LaMgPd6 (P4/mmm) by r2SCAN -> average partial charge on lanthanum by Bader partitioning 1.48 e, average partial charge on magnesium by Bader partitioning 1.61 e, average partial charge on palladium by Bader partitioning -0.51 e
Cd(BF4)Br (C2/m) by r2SCAN+rVV10 -> average partial charge on cadmium by Bader partitioning 1.35 e, average partial charge on boron by Bader partitioning 2.52 e, average partial charge on bromine by Bader partitioning -0.46 e, average partial charge on fluorine by Bader partitioning -0.85 e
Hf2NbMn3 (Amm2) by r2SCAN -> average partial charge on hafnium by Bader partitioning 1.10 e, average partial charge on niobium by Bader partitioning -0.39 e, average partial charge on manganese by Bader partitioning -0.60 e
Mg2CuZn2 (#59) by r2SCAN -> average partial charge on magnesium by Bader partitioning 1.49 e, average partial charge on copper by Bader partitioning -0.94 e, average partial charge on zinc by Bader partitioning -1.02 e
La2NiIrGe4 (#38) by r2SCAN -> average partial charge on lanthanum by Bader partitioning 1.55 e, average partial charge on nickel by Bader partitioning -0.47 e, average partial charge on iridium by Bader partitioning -1.26 e, average partial charge on germanium by Bader partitioning -0.34 e
MnVO4·H2O (#15) by r2SCAN+U -> average partial charge on manganese by Bader partitioning 1.91 e, average partial charge on vanadium by Bader partitioning 2.32 e, average partial charge on oxygen by Bader partitioning -1.10 e, average partial charge on hydrogen by Bader partitioning 0.64 e
Y2IrGe (P21/m) by r2SCAN -> average partial charge on yttrium by Bader partitioning 1.66 e, average partial charge on iridium by Bader partitioning -2.10 e, average partial charge on germanium by Bader partitioning -1.22 e
Ba2Cu2Cm2Ti2O11 (#123) by r2SCAN+U -> average partial charge on barium by Bader partitioning 1.58 e, average partial charge on copper by Bader partitioning 1.10 e, ⟨q_Bader⟩(Cm) 2.14 e, average partial charge on titanium by Bader partitioning 2.37 e, average partial charge on oxygen by Bader partitioning -1.31 e